Simulation summary

HSE06 ΔSCF on r2SCAN+rVV10 geometries gives a C atom (bonded to 3 H and N; one of 5 alike) of intact adsorbed ZrCp(NMe2)3 on pristine (-111) facet of m-HfO2 (coverage 0.76 per nm²) (remark: not checked against measurements) a carbon 1s binding energy minus that of carbon bonded to 3 hydrogen atoms and one nitrogen atom in gaseous ZrCp(NMe2)3 of -0.37 eV.